- tetragonal Pt4Zn3Ga (I4/mmm), (100) facet, 10.0 Å film: PBEsol workfunction 4.86 eV
- rhombohedral LaPt4Zn2Al (R-3m): optPBE-vdW density of electronic states g(E) within roughly 0.4 eV on either side of the Fermi level 0.432 states/eV per atom
- cubic TiFeIrIn (F-43m), substitutional Pd impurity at the Ir site, 1 in 8: PBEsol unit-cell edge length a 6.151 Å, mean distance between the dopant and its 8 nearest neighbours 2.673 Å, relative change in volume per atom 0.309 %
- cubic Sr4O3 (P-43m): AM05 polycrystalline longitudinal sound velocity 4.199 km/s, S-wave velocity of the polycrystalline material 1.876 km/s, Debye temperature ΘD from the average sound velocity 213.2 K
- orthorhombic Sc2MnRh3 (Cmmm): r2SCAN (remark: doubtful: it includes the strain energy of another functional's geometry) formation energy per atom -0.90 eV/atom
- K2PdF6 (P-3m1), neutral Pd interstitial, 27-atom cell: GW (G0W0 from r²SCAN) (remark: doubtful) calculated largest Eg near the Fermi energy 2.781 eV
- MgSc4In3 (Pmma), neutral Sc vacancy (site 1 of 2), 32-atom cell: r²SCAN+D3(BJ)-ATM+SOC density of electronic states g(E) within roughly 0.4 eV on either side of the Fermi level 0.750 states/eV per atom
- SrRuGa (P4/nmm): MACE-MPA-0 (machine-learned potential) (remark: without LO-TO splitting) maximum zone-center phonon frequency (no LO-TO splitting) 220 1/cm
- cubic HfTaFe4 (F-43m), substitutional Zn impurity at the Fe site, 1 in 16: r2SCAN density of electronic states g(E) within roughly 0.4 eV on either side of the Fermi level 0.661 states/eV per atom, near-EF spin polarization 0.31 %, highest spin moment of any atom 2.349 Bohr magnetons
- tetragonal CuGa2Te4 (P-42m), substitutional Bi impurity at the Te site, 1 in 16: PET-OMat-S (machine-learned potential) energy of substitution 0.80 eV
- CuGe3As4 (Pmn21), Ga substituting for As (site 1 of 3), 1 in 16: LDA density of electronic states g(E) within roughly 0.4 eV on either side of the Fermi level 0.291 states/eV per atom
- monoclinic SnGeTa2O6 (C2): PBEsol mean atomic volume 16.1 Å3/atom
- ZrGa2-type TiAl2, substitutional Ag impurity at the Ti site, 12.5% Ag: HSE12s density of electronic states g(E) within roughly 0.4 eV on either side of the Fermi level 0.331 states/eV per atom
- orthorhombic LaY3As4 (Cmmm), neutral La on the Y site (site 1 of 2), 32-atom cell, from the pure elements: HSE06 (remark: doubtful: it includes the strain energy of another functional's geometry) formation enthalpy 0.29 eV
- orthorhombic CoCrAs2 (Pmn2_1), (100) facet, 5.2 Å film: r²SCAN+rVV10 density of electronic states g(E) within roughly 0.4 eV on either side of the Fermi level 0.503 states/eV per atom, near-EF spin polarization 15.48 %, highest spin moment of any atom 3.317 Bohr magnetons
- trigonal Cu2SnP2 (P-3m1), (11-20) facet, 7.6 Å film: HSE06 calculated band gap Eg 0.00 eV
- beta-MoSi2 (P6222): HSE12s calculated largest Eg near the Fermi energy 0.506 eV, calculated energy of the lowest unoccupied state relative to the highest occupied state 0.506 eV
- orthorhombic Mg2MnSe3 (Imm2), (100) facet, 8.4 Å film: HSE12 (remark: not the ground state) E_vac − E_CBM 3.08 eV
- LaFe (R-3m): HSEsol (remark: doubtful: the result may owe much to the strain of another method's geometry) net spin moment 1.11 μB/atom
- hexagonal CaLaPt2Ni6B2 (P6/mmm), neutral La on the Pt site, 36-atom cell: HSEsol density of electronic states g(E) within roughly 0.4 eV on either side of the Fermi level 0.292 states/eV per atom
- tetragonal Sr2Zn4GaSn3 (P-4m2), substitutional In impurity at the Sn site (4-fold site), 1 in 12: MACE-MPA-0 (machine-learned potential) energy of substitution 0.11 eV
- trigonal YZr2N3 (P-3m1), substitutional Hf impurity at the Zr site, 1 in 8: HSE06 density of electronic states g(E) within roughly 0.4 eV on either side of the Fermi level 0.238 states/eV per atom
- orthorhombic Sn2Ge6Se6TeS (Imm2): PBEsol CBM effective mass 0.27 m_e
- monoclinic C3N2H4I (C2/m), free-standing 2D crystal, 2 layers: HSEsol calculated smallest valence-to-conduction band gap at the same k-point 3.702 eV
- orthorhombic Al4P3As (Amm2), neutral P vacancy (site 2 of 4), 32-atom cell: SCAN calculated largest Eg near the Fermi energy 0.888 eV, calculated energy of the lowest unoccupied state relative to the highest occupied state 0.000 eV
- monoclinic In6SnP4As2Sb (C2), far pair: r2SCAN (remark: doubtful: the reference from which the result counts may be unsound) E(pair) − E(isolated defects) 0.036 eV
- orthorhombic Mg5Rh6Bi (Cmmm), (010) facet, 6.6 Å film: HISS (remark: doubtful: it includes the strain energy of another functional's geometry) γ_surf 1.81 J/m2
- tetragonal Mg5Pd4Ni (P4/mmm), substitutional Fe impurity at the Pd site (next to 8 Mg, 1 Ni and 5 Pd), 1 in 16: PET-OMat-S (machine-learned potential) energy of substitution 2.57 eV
- Mg3AgCu2 (P4/mmm), (110) surface, 6.6 Å film: MACE-MPA-0 (machine-learned potential) γ_surf 0.87 J/m2
- hexagonal Nb4AlSnC2 (P-6m2): PBEsol density of electronic states g(E) within roughly 0.4 eV on either side of the Fermi level 0.448 states/eV per atom
- monoclinic Ba2OFAt (C2/m), substitutional Na impurity at the Ba site (5-fold site), 1 in 12: r²SCAN+rVV10 energy of substitution 4.34 eV
- orthorhombic Hg2ZnO3 (Cmc2_1), neutral O vacancy (2-fold site), 36-atom cell, from the pure elements: HSE06 (remark: doubtful: it includes the strain energy of another functional's geometry) formation enthalpy 1.31 eV